First-principles data

| Crystal | Space group | Case | Method | Distance between As and its nearest neighbor Ga in the +1 charge state [Å] | Distance between As and its nearest neighbor P in the -1 charge state [Å] |
|---|---|---|---|---|---|
| Al<sub>3</sub>GaP<sub>4</sub> | #215 | arsenic interstitial defect, chemically ordered alloy | HSE06 | 2.31 | 2.31 |